Simulation summary

## clean (111) surface of rhodium, surface Rh atom (bonded to 9 Rh, and to F of the adsorbate; level with the adsorbate-free surface's top heavy atom; one of 8 alike) beside reacted ClF3 (split into Cl (on Rh) and 3 × F (on Rh)), coverage = 1.01/nm2
RPBE ΔSCF on r2SCAN+rVV10 geometries results
remark: its lab check passed, but had no case like this; other products may be lower
Rh 3d5/2 core-level binding energy (CLBE, Fermi-level reference, aligned to one measured peak): 306.90 eV
Rh 3d5/2 CLS relative to the substrate component: -0.32 eV